DFT results

[PET-OMAD-S+D3(BJ) (machine-learned potential)] InGaPAs (space group Cm): heat of formation = -0.20 eV/atom
[rVV10] TaMoSe4 (space group Cm), 2D slab, N = 5 layers: calculated bandgap = 0.00 eV
[DFT (r2SCAN)] Hf2TiSnS8 (space group Cm): hole effective mass m_h* harmonically averaged over directions = 0.646 mₑ
[DFT (PBEsol)] Ni3Sn2Sb2(001) slab (space group C2/m), 5.1 Å slab: nearest-neighbor distance averaged over all atoms = 2.520 Å, height difference between the highest and lowest nuclei in the film = 3.021 Å, closest atom–atom distance = 2.495 Å
[DFT (LDA)] V4ON3 (space group Pm-3m): K_0 = 351 GPa
[DFT (PBE)] MgCdZn2O4(11-20) slab (space group P3m1), 5.0 Å slab: calculated bandgap = 1.59 eV
[DFT (PBEsol)] Ba6N2BiAs (space group Fm-3m) (remark: doubtful: the cell and its end members may not have kept one structure): Ba3NBi–Ba3NAs mixing energy (Pm-3m endmembers as reference) = 5.292 meV atom⁻¹
[hybrid DFT (HSE06)] niobium disulfide (NbS2), 2D slab (remark: doubtful: this k-mesh is coarse for a metal): workfunction = 5.15 eV
[DFT (PBE)] magnesium oxide (MgO), (110) slab, 10.4 Å slab: CBM depth below vacuum = 2.50 eV [measured: MgO (Fm-3m): electron affinity 0.85 eV]
[DFT (PBE)] iridium (Ir), (001) slab, 5.8 Å slab: nearest-neighbor distance averaged over all atoms = 2.677 Å, height difference between the highest and lowest nuclei in the film = 3.696 Å, closest atom–atom distance = 2.677 Å
[DFT (PBE)] TaNbAsP (space group Imm2), neutral Ta-on-Nb antisite, 36-site supercell: electronic density of states near the Fermi level (within about 0.4 eV) = 0.228 states/eV per atom
[MACE-MPA-0 (machine-learned potential)] tin disulfide (SnS2) (space group I-42d), (110) slab, 6.1 Å slab: surface formation energy = 0.32 J m-2
[WC] Zn6Al3GaO12 (space group Pm) (remark: doubtful: it includes the strain energy of another functional's geometry): Zn3Ga2O6–Zn3Al2O6 mixing energy (R3m endmembers as reference) = 17.76 meV atom⁻¹
[DFT (PBE)] Nb3W3C5 (space group Cm) (remark: doubtful: it includes the strain energy of another functional's geometry): heat of formation = -0.31 eV/atom
[DFT (r2SCAN)] WMoSi4(010) slab (space group P2_1/m), 4.6 Å slab: calculated bandgap = 0.00 eV
[DFT (r2SCAN)] Pd (space group Fm-3m), (111) surface, 9.1 Å film: electronic density of states near the Fermi level (within about 0.2 eV) = 2.159 states/eV per atom
[DFT (PBEsol)] quartz-type germanium dioxide(0001) slab, 5.7 Å slab: CBM depth below vacuum = 6.06 eV
[PET-OMAD-S (machine-learned potential)] In2AsSb (space group P3m1): elastic stiffness c44 = 17.87 GPa, isotropic Poisson ratio (VRH) = 0.307, longitudinal wave velocity of the polycrystalline aggregate = 3.566 km s⁻¹, shear sound speed (polycrystalline) = 1.880 km s⁻¹, elastic Debye temperature θ_D = 198.4 K
[PET-OMat-S (machine-learned potential)] Fe6CoPt (space group P4/mmm), neutral Pt vacancy, 32-atom cell, from the pure elements: ΔE_f = 2.31 eV
[DFT (PBE)] Cu4S3O, sheet (remark: doubtful: it includes the strain energy of another functional's geometry): E_mix (reference: CuO and CuS sheets of the same type) = 45.26 meV atom⁻¹
[DFT (PBEsol)] Zn2SSe (space group P3m1): unit-cell edge length a = 3.876 Å, unit-cell parameter c = 6.372 Å, calculated density = 4.842 g/cm3, nearest-neighbor distance averaged over all atoms = 2.349 Å, closest atom–atom distance = 2.319 Å
[DFT (PBE)] Sn3GeSi2N8 (space group Pm): calculated widest band gap in the vicinity of the Fermi level = 1.271 eV, calculated highest occupied to lowest unoccupied eigenvalue gap = 1.271 eV
[DFT (r2SCAN)] SnSi3H, sheet: ionization potential = 4.76 eV
[DFT (LDA)] In3Ga2PAs4 (space group Cm), neutral In vacancy defect (next to 3 As and 1 P), 30-site supercell (remark: doubtful: the moment doesn't fit the electron count, so bands are partly filled on this k-mesh): total magnetic moment per cell = 0.682 Bohr magnetons, largest single-site spin moment (m_max) = 0.061 Bohr magnetons